Simulation summary

Formula  Case  Method  Remark  ¹¹⁵In quadrupolar coupling constant C_Q [MHz]  Asymmetry parameter η of the electric field gradient tensor
amorphous InGaZnO$_4$  In atom (with a share of the trapped electrons; neighbours O at 2.13, 2.21, 2.32 and 2.35 Å; nearest metal Zn at 2.89 Å; 3.44 Å from the defect) at an O vacancy holding one H (charge -1; as H on metal; the missing O was bonded to 1 In, 1 Ga and 2 Zn; nearest metals Ga at 1.7 Å, Zn at 2.0 Å, Zn at 2.4 Å, In at 3.1 Å and Ga at 3.2 Å)  HSE06 on r²SCAN geometries  such values missed their lab check, which had only other elements; a learned potential made the glass; it may ionize in a larger cell; metals trap two of the electrons, and in HSE06 such forms are almost never as stable as charge +1  -203  0.52